First-principles data

According to RPBE//rev-vdW-DF2, the reaction HCOOH* → HCO* + OH* on Rh(100) (remark: not checked against measurements) has a reaction energy with each species adsorbed separately of -0.29 eV.

At the r2SCAN+rVV10//rev-vdW-DF2 level, the reaction SiCH3* + H* → CH4* + Si* on Si/Ti-terminated C54-TiSi2(131) (axes a < b < c) (remark: not checked against measurements) shows a reaction energy with each species adsorbed separately of -0.21 eV.

According to PBE0-D3(BJ) on r2SCAN+rVV10 geometries, the reaction Si-N + HBr → Si-Br + H-N of one molecule with one Si-N bond in amorphous Si4O5N2 (lowest found in a search over such bonds) (remark: the same calculation in r2SCAN+rVV10 missed its lab check on reaction energies; a learned potential made the glass) has a reaction energy relative to the gas-phase molecule and the pristine glass (negative = exothermic) of -1.60 eV.

At the r2SCAN on r2SCAN+rVV10 geometries level, the reaction Si-Si + NH3 → Si-NH2 + H-Si of one molecule with one Si-Si bond in Si-rich a-SiN:H with 13 at.% H (Si52N56H16 model) (one 2.43 Å Si–Si bond picked for a low transition state, attacked Si bonded to 3 N and 1 Si, leaving Si bonded to 1 H, 2 N and 1 Si at 106°, 110° and 117° to the bond) (remark: the same calculation in r2SCAN+rVV10 missed its lab check on reaction energies; the glass is a bond-switching model; other bonds change too) shows a reaction energy relative to the gas-phase molecule and the pristine glass (negative = exothermic) of -0.16 eV.

At the ωB97M-V//r2SCAN+rVV10 level, the reaction O-H* + (O)2SiHCl* → (O)3SiH* + HCl (later ligand exchange; following O-H* + SiHCl3 → O-SiHCl2* + HCl and then O-H* + O-SiHCl2* → (O)2SiHCl* + HCl; the grafted Si is bonded to two O of the surface) on hydroxylated α-Al2O3 substrate, (0001) face, bridging OH site density 15.3 nm⁻² (1.37 nm² slab cell) (remark: not checked against measurements) shows a reaction energy with products at infinite separation of 0.88 eV.

At the rev-vdW-DF2 level, *AlHF → *AlF + *H on Ni2Al3(10-11) (Al-terminated) (remark: this method puts whole depositions too far uphill) shows a reaction energy with each species adsorbed separately of -0.19 eV.

According to optB88-vdW//rev-vdW-DF2, the conversion of adsorbed Pt(CH3)2(CO)2 and adsorbed oxygen into adsorbed Pt(CH3)2(CO) and adsorbed CO2 on Pt(111) (remark: this method puts whole depositions too far uphill) has a reaction energy with each species adsorbed separately of -0.44 eV.

According to rev-vdW-DF2, the SiHF3* → SiHF2* + F* step on ZrSi2(021) with Si termination and axes c < a < b (remark: not checked against measurements) has a reaction energy with each species adsorbed separately of -0.74 eV.